LDA predicts that CsK2Sb (Fm-3m) (at 3 GPa) has a calculated smallest direct gap of 1.265 eV. Experiment gives CsK2Sb (Fm-3m) at ambient pressure a band gap of 1.0 eV.
GW (G0W0@PBE) predicts that tetragonal ordered Sc0.5Al0.5N (P-4m2) (+2% biaxial strain in the (001) plane) has a calculated smallest direct gap of 4.098 eV.